| crystal | system | theory | remark | result |
|---|---|---|---|---|
| interfacial C in the Ru(0001)/β-Si₃N₄(0001) coincidence-lattice supercell | area per solute 1.58 nm², supercell with 25:3 surface cells, rotation angle 30°, in-plane strains in Si₃N₄ of 2.6% and 2.6% | r2SCAN | not checked against measurements; an idealized interface, with no sites tried inside the Si3N4 | free-surface segregation energy from an interstitial site in bulk Ru (negative if bound) (solute on the Ru fracture surface) -1.79 eV |
| N-doped (202̄1)[12̄10] symmetric tilt GB in hcp Ru | one impurity atom per 0.72 nm² | r2SCAN | not checked against measurements; the host has moments that may be an artifact | free-surface segregation energy from an interstitial site in bulk Ru (negative if bound) (solute at its most stable site on either fracture surface) -2.91 eV |
| O at the coincidence interface of Ru(0001) with N-terminated TiN(111) | one solute atom per 1.01 nm², matched at 16:13 surface cells, rotated by 13.9°, TiN strained by 0.3% and 0.3% | r2SCAN | not checked against measurements; an idealized interface, with no sites tried inside the TiN | free-surface segregation energy from an interstitial site in bulk Ru (negative if bound) (solute on the TiN fracture surface) -2.01 eV |
| H at the coincidence interface of Ru(0001) with N-terminated wurtzite AlN(000-1) | one solute atom per 0.76 nm², matched at 4:3 surface cells, rotated by 30°, AlN strained by 0.5% and 0.5% | r2SCAN | not checked against measurements; an idealized interface, with no sites tried inside the AlN; includes a transfer of charge that parted faces wouldn't have | free-surface segregation energy from an interstitial site in bulk Ru (negative if bound) (solute on the AlN fracture surface) -2.75 eV |